Calculated properties

Task: estimate the GGA-PBE result for tetragonal GaAlN2 [P4/mmm] (remark: without LO-TO splitting).
Answer: highest-frequency Γ mode without LO–TO splitting 626 cm⁻¹